Within r2SCAN+rVV10, BiSe2 (#12) is found to have a mean Bader atomic volume of bismuth of 24.5 Å^3 and a mean Bader atomic volume of selenium of 30.7 Å^3.
Within DFT (r2SCAN), Cu4YAs2 (#136) is found to have a mean Bader atomic volume of yttrium of 15.0 Å^3, a mean Bader atomic volume of copper of 12.8 Å^3 and a mean Bader atomic volume of arsenic of 20.4 Å^3.
Hf3ScTe8 (#166) was studied in r2SCAN+rVV10, where its mean Bader atomic volume of scandium equals 11.5 Å^3, its mean Bader atomic volume of hafnium equals 14.8 Å^3 and its mean Bader atomic volume of tellurium equals 40.2 Å^3.
Sn6Co4La (#121) was studied in DFT (r2SCAN), where its mean Bader atomic volume of lanthanum equals 21.6 Å^3, its mean Bader atomic volume of cobalt equals 14.1 Å^3 and its mean Bader atomic volume of tin equals 22.4 Å^3.
Al2Fe4La3 (#12) was studied in DFT (r2SCAN), where its mean Bader atomic volume of lanthanum equals 25.1 Å^3, its mean Bader atomic volume of iron equals 21.7 Å^3 and its mean Bader atomic volume of aluminum equals 16.9 Å^3.
Within r2SCAN+U, cubic NiRbF3 is found to have a mean Bader atomic volume of rubidium of 21.0 Å^3, a mean Bader atomic volume of nickel of 8.8 Å^3 and a mean Bader atomic volume of fluorine of 12.7 Å^3.
C12H9F6N4P (#4) was studied in r2SCAN+rVV10, where its mean Bader atomic volume of carbon equals 10.1 Å^3, its mean Bader atomic volume of hydrogen equals 5.5 Å^3, its mean Bader atomic volume of phosphorus equals 2.1 Å^3, its mean Bader atomic volume of nitrogen equals 17.1 Å^3 and its mean Bader atomic volume of fluorine equals 14.2 Å^3.
RuPdCuGe (F-43m) was studied in DFT (r2SCAN), where its mean Bader atomic volume of ruthenium equals 15.5 Å^3, its mean Bader atomic volume of palladium equals 15.0 Å^3, its mean Bader atomic volume of copper equals 10.4 Å^3 and its mean Bader atomic volume of germanium equals 12.5 Å^3.